[r²SCAN] Y3Pd2Au3 (space group P-62m): bulk modulus = 99 GPa
[r²SCAN] TiWNi6 (space group #25): bulk modulus = 241 GPa
[r²SCAN] Zr3PdGa3 (space group #12): bulk modulus = 131 GPa
[r2SCAN+rVV10] Sn4TeSe3 (space group Pm): bulk modulus = 29 GPa
[r2SCAN+rVV10] Hf4ZnN2 (space group #166): bulk modulus = 173 GPa
[r²SCAN] MgHf4N5 (space group #12): bulk modulus = 253 GPa
[r2SCAN+rVV10] Ba3AlSb3 (space group #64): bulk modulus = 35 GPa
[r²SCAN] La2Mg2GeO7 (space group #113): bulk modulus = 111 GPa
[r2SCAN+rVV10] HgCd2SeS2 (space group Imm2): bulk modulus = 60 GPa
[r²SCAN] Sc3UN4 (space group #139): bulk modulus = 202 GPa
[r²SCAN] Cs12Pb11SiBr24Cl12 (space group #1): bulk modulus = 17 GPa
[r2SCAN+U] SrCu2O3 (space group Cmmm): bulk modulus = 108 GPa
[r2SCAN+rVV10] Sr3B2S6 (space group C2/c): bulk modulus = 42 GPa
[r²SCAN] Ti5Re11 (space group Pm-3m): bulk modulus = 301 GPa
[r2SCAN+D4] NbTeSe (space group P21/m): bulk modulus = 32 GPa
[r²SCAN] In7OsAs8S32 (space group #5): bulk modulus = 18 GPa
[r2SCAN+rVV10] CaNi4Zn (space group #187): bulk modulus = 130 GPa
[r²SCAN] MgPt2Ge (space group #63): bulk modulus = 146 GPa
[r²SCAN] MgZrO3 (space group P21/c): bulk modulus = 153 GPa
[r²SCAN] TaAu5 (space group C2/m): bulk modulus = 156 GPa
[r²SCAN] Sr4As2O (space group #139): bulk modulus = 51 GPa
[r²SCAN] Nb2OF5 (space group #139): bulk modulus = 116 GPa
[PBEsol] zircon-type NbBO4: bulk modulus = 273 GPa
[r²SCAN] Zr6NiBi2 (space group P-62m): bulk modulus = 112 GPa